DFT results

formula; space group; system; method; result; experiment
CoF2; No. 164; -; r²SCAN+U; formation energy per atom -2.28 eV atom⁻¹; CoF2 (tetragonal, P42/mnm): formation enthalpy -671.5 kJ/mol (298 K)
Pb2SiO4; No. 113; -; DFT-PBE; "density 6.99 g/cc; energy relative to competing phases 85 meV/atom; E_coh per atom 5.06 eV atom⁻¹"; Pb2SiO4 (phase not stated): density 7.6 g/cm³
BaCo2Ga9; No. 191; -; DFT (r2SCAN); bulk modulus K 86 GPa; -
CoPtO2; R-3m; -; r²SCAN+U; bulk modulus K 262 GPa; -
Pb2CdTeO6; C2/c; -; hybrid DFT (HSE06); computed energy band gap 3.21 eV; -
Al3RhO6; P-1; -; r²SCAN+rVV10; magnetization M 0.00 μ_B/atom; -
Lu2Ni3AlSi4; No. 72; -; DFT-PBE; "density 7.35 g/cc; energy relative to competing phases 22 meV/atom; E_coh per atom 5.16 eV atom⁻¹; DOS at E_F 0.19 per eV per atom"; -
CsCaRu4As4; No. 123; -; r²SCAN+rVV10; magnetization M 0.00 μ_B/atom; -
NiBr2; No. 141; -; r²SCAN+rVV10; magnetization M 0.00 μ_B/atom; -
AlCrSbO6; No. 102; double counting: following, kelvin: 600; PBEsol+DMFT at 600 K, paramagnetic; "DMFT band gap in the paramagnetic phase 0.4 eV; DMFT long-time local moment along one axis in the paramagnetic state, maximum over sites 2.0 Bohr magnetons; maximum instantaneous local moment along a single axis (DMFT) 2.33 Bohr magnetons"; -
MnO; No. 119; -; r²SCAN+rVV10; "site magnetic moment (max.) 3.84 Bohr magnetons; μ_0M 0.00 T; FM stabilisation energy against the most favourable competing order -292 meV per magnetic atom"; MnO (Fm-3m): ordered moment 4.79 μB (for Mn)
MgAu2O4; No. 141; -; DFT (r2SCAN); formation energy per atom -0.91 eV atom⁻¹; -